Computed values

r²SCAN run on 4H-SiC, Si–O complex (SiC–OC), lowest-energy configuration for each charge state (remark: not checked against measurements) finished: lowest eigenvalue of the elastic dipole tensor in charge state +2, with the Fermi level at the VBM (positive for lattice expansion) = 11.5 eV, middle eigenvalue of the elastic dipole tensor, charge state +2, EF at the valence band maximum (positive for lattice expansion) = 23.0 eV, P1 in the +2 charge state for EF = Ev (elastic dipole principal values ordered P1 ≥ P2 ≥ P3, positive for dilatation of the crystal) = 31.2 eV
B2GP-PLYP-D3(BJ)//ωB97X-D3(BJ) run on gas-phase dissociative ionization e⁻ + CoCp(thf) → CoCp + THF⁺ + 2 e⁻, thf: tetrahydrofuran (remark: not checked against measurements) finished: reaction threshold energy from thermochemistry at 0 K = 10.50 eV
r2SCAN+rVV10 on rev-vdW-DF2 geometries run on pristine (111) facet of Rh, ordered monolayer of the alkyne C10H18 (R-C≡CH → RCC* + ½ H2, R = octyl), 4.6 molecules per square nanometre, with 2 in the computational cell (remark: this kind of calculation missed its lab check; such changes were mostly too negative) finished: work function shift ΔΦ on coating = -1.40 eV
HSE run on wurtzite-structure ZnO with 16.7% of its cation sites occupied by Mn, cell and ions relaxed to zero stress, one Zn40Mn8O48 SQS cell, single ferroelectric domain (remark: the same calculation in r2SCAN+rVV10 missed its lab check) finished: d33 = 11.3 pm/V, d31 = -5.5 pm/V, d15 = -10.8 pm/V, effective d33,f of a film clamped by its substrate, along c = 5.73 pm/V
HSE run on alpha-quartz SiO2 [#154], Na–Hf complex (Na_{i}–Hf_{Si}), net magnetization 0 μB (q = +1), 1 μB (q = 0) (remark: one charge is never the lowest (negative U)) finished: offset ΔQ of the potential energy curve minima for charge states +1 and 0 = 4.47 amu^½ Å, largest atom displacement on changing charge state, +1/0 = 0.39 Å
optB88-vdW//rev-vdW-DF2 run on ALD surface step CH3OH* + Cl* → CH3O* + HCl* on Mo(110) with 5.3 nm⁻² of preadsorbed Cl, 1.12 nm² surface supercell (remark: the same calculation in rev-vdW-DF2 missed its lab check on clean surfaces' barriers; an adsorbed state may be short-lived; the layer rearranges into a higher form than its reference, and a lower one may exist) finished: Ea of the reverse step, with the products adsorbed apart as the reference = 0.20 eV
ωB97M-V/C-PCM//B3LYP-D4 run on the aqueous cleavage of the Ge-O bond of GeH(GeH3)2-OH (a cluster model of germanium) by OH⁻, 3 further explicit waters, etchant at 1 mol/L, associative path (remark: this method missed its lab check) finished: maximum Gibbs energy rise from the reactants or any minimum to a later transition state at 25 °C = 34.0 kJ/mol, log10 k (Eyring, per bond, k in s⁻¹, 25 °C, 1 M etchant) = 6.8
HSE run on θ-Al2O3 [C2/m], interstitial La, in the lowest form on its migration path (remark: a rival form or path lies close; not checked against measurements) finished: relaxation volume in charge state +3 with the Fermi level at the valence band maximum = 26.3 Å³, relaxation volume in charge state +3 with the Fermi level at the conduction band minimum = 48.2 Å³
DD-r2SCAN run on monoclinic InGaZnO4 [#10], Sn–N complex (SnIn–NO), cation-ordered, In site with 6 O neighbours (mean 2.19 Å) and O site with 3 In + 1 Zn neighbours (mean 2.12 Å), moment 2 μB in charge state +2 and 1 μB in charge state +1, metastable configuration at charge +1 (remark: one charge is never the lowest (negative U); the pair isn't bound at some charges) finished: offset ΔQ of the potential energy curve minima for charge states +2 and +1 = 3.24 amu^½ Å, largest atom displacement on changing charge state, +2/+1 = 0.18 Å
r²SCAN run on Ta2N [P-31m], Ga migration by the interstitial mechanism finished: Bader charge on Ga in the most stable configuration = -1.17 e, local magnetic moment on Ga in the most stable configuration = 0 μ_B, ground-state relaxation volume = 18.3 Å³, shortest Ga-Ta distance in the lowest-energy state = 2.36 Å, shortest Ga-N distance in the lowest-energy state = 2.68 Å
r2SCAN+rVV10 run on ZrO2 (polar orthorhombic, No. 29) doped with Al on 6.25% of cation sites and H on 3.12% of anion sites, unstressed, disorder represented by a single Zr30Al2O62H2 quasirandom cell finished: one third of the trace of the static dielectric tensor at fixed strain = 25.1, static dielectric constant for E ∥ a (long axis), clamped cell = 20.6, static dielectric constant along b at fixed strain = 26.7, static dielectric constant along the polar c axis at fixed strain = 28.0
DD-PBE0 on HSE06 geometries run on GaN, In–Fe complex (InGa–FeGa), charge +1, spin 2, about Cs symmetry, nucleus: Fe with 4 N at 1.89 to 1.94 Å, part of the defect and with the most spin (remark: transition-metal guests' couplings missed their lab check; the orbital term is left out, and may be large) finished: ⁵⁷Fe isotropic HFC constant = -13.7 MHz, anisotropic ⁵⁷Fe hyperfine coupling constant b (A∥ = a + 2b) = 1.06 MHz
r2SCAN + harmonic transition-state theory run on SiO2 on Si(001) (model 2), Si dangling bond (backed by three Si, a centre of the Pb family) near the interface, 1.2 Å into the Si from interface 2, total charge 0, reaction: Si-H + NH3 → Si-NH2 + H2 (remark: one path at one site in one model; the bonds that change differ from those named; only H's modes are counted; no tunnelling; not checked against measurements) finished: H/D KIE for the forward step at 125 °C = 6.0, H/D KIE for the forward step at 400 °C = 2.9
HISS run on monoclinic ZrO2 [P21/c], Mn on Zr's site, net spin 4 μB at charge -1 and 5 μB at charge -2 (remark: such values missed their lab check) finished: vertical emission energy for recombination of a conduction band electron with the defect in charge state -1 = 1.25 eV, vertical excitation energy from the defect level to the CBM, initial charge state -2 = 4.63 eV
LAK on r2SCAN geometries run on 3C-SiC (F-43m) containing 3.0×10²¹ cm⁻³ of substitutional O_Si (6.25% of the Si sublattice), ordered uncharged dopants of point symmetry mm2, r2SCAN-optimized lattice of the undoped material, spin-orbit effects ignored (remark: not checked against measurements) finished: shift upon doping of the lowest component of the split minority-spin CBM = 0.339 eV, spectral weight of the lowest level of the split conduction band edge (minority spin) = 29 %, ΔE_CBM (doped − undoped, 2nd-lowest sublevel, minority spin) = 0.394 eV, 2nd-lowest Ec sublevel spectral weight (minority spin) = 53 %
r2SCAN+rVV10 run on a single Ru adatom at a B step (with a triangular microfacet) of Os(0001) (remark: functionals disagree on its spin) finished: shortest distance to an Os atom at the bottom of the step = 2.51 Å, qB at the foot of the step = 0.09 e, size of the Hirshfeld local spin moment at the step foot = 1.71 μ_B
r²SCAN run on O vacancy with added N near the amorphous Al2O3/amorphous InGaZnO4 interface, 5.1 Å deep in a-Al2O3, measured from interface 2 (remark: one site in one model; includes a wider rearrangement of the stack; a lower structure may be missing; the defect moves or rebonds away from this site; a nearby site is lower; a lower state of another sort isn't counted; an unsure charge correction; not checked against measurements) finished: reaction energy of passivation with N2 as the atomic reservoir, EF at midgap of amorphous InGaZnO4 (negative if exothermic) = 1.82 eV, reaction energy for passivating the defect with NH3 and liberating 3/2 H2, Fermi level at the middle of the amorphous InGaZnO4 band gap (exothermic negative) = 2.81 eV
LAK on r2SCAN geometries run on amorphous Ga-Zn oxide (Ga:Zn = 1:1), O atom (bonded to 2 Ga and 2 Zn; to 2 Ga and 1 Zn without the defect; 3.09 Å from the defect) at interstitial H (charge -1; as a hydroxyl; nearest metals Ga at 2.5 Å, Ga at 2.6 Å, Zn at 2.6 Å, Zn at 2.9 Å and Zn at 3.4 Å) (remark: such values missed their lab check; a learned potential made the glass; metals trap two of the electrons; includes a lasting rearrangement of the glass) finished: ¹⁷O quadrupolar coupling constant C_Q = 1.54 MHz
HSE run on rutile TiO2 [P42/mnm], Fe on Ti's site (remark: this charge state isn't settled) finished: nearest-neighbour Fe–O distance, charge state +4 = 1.69 Å, displacement of Fe from the lattice site in charge state +4 = 0.37 Å
HSE run on rhombohedral LaAlO3 [R-3c], Ca on La's site next to F on O's site, in its lowest form at each charge (remark: rough, as the host's stress is far from linear; depends on the cell's size; it may have changed its form; not checked against measurements) finished: E_form(ε = +1%) − E_form(ε = 0), uniaxial σ ∥ [100], q = 0, lowest-energy orientation = 113 meV
RPBE//rev-vdW-DF2 run on the reaction Ti(CH3)2Cp2* → Ti(CH3)Cp2* + CH3* on Si-terminated C54-TiSi2(111) precovered with 3.9 N(CH3)2 per nm², 1.82 nm² cell (remark: the search may have missed a lower arrangement of the layer; the reactant is unbound in this method, so this means little) finished: intrinsic activation energy of the surface step, from the adsorbed reactant = 1.44 eV
optB88-vdW on rev-vdW-DF2 geometries run on pristine (111) facet of Ni, ordered monolayer of the thiol C18H38S (R-SH → RS* + ½ H2, R = octadecyl), 5.5 molecules per square nanometre, with 2 in the computational cell (remark: not checked against measurements) finished: average reaction energy per adsorbate (uncoated surface and gas as reference, negative = favourable) = -3.69 eV
HSE run on hexagonal La2O3, Sr–Al complex (SrLa–AlLa), charge 0, spin 1/2, about C1 symmetry, nucleus: Al with 4 O at 1.79 to 1.81 Å, part of the defect, 3.36 Å from the atom with the most spin (remark: a lower, rearranged state exists) finished: aluminum-27 nuclear quadrupole coupling eQV_zz/h = 6.36 MHz, quadrupolar asymmetry parameter ηQ = 0.28, net unpaired spin inside the atomic Voronoi polyhedron = -0.003 electrons, PAW-sphere s spin population of the atom = -0.001 electrons, PAW-sphere p spin population of the atom = -0.001 electrons
r2SCAN+rVV10 run on (Be, Ti)-codoped w-AlN with Be on 25% and Ti on 25% of cation sites, σ = 0, Al24Be12Ti12N48 SQS (one configuration), lowest path found for P reversal of 48 f.u., no constraint on the path (remark: not checked against measurements) finished: polarisation switching barrier = 53.4 meV per formula unit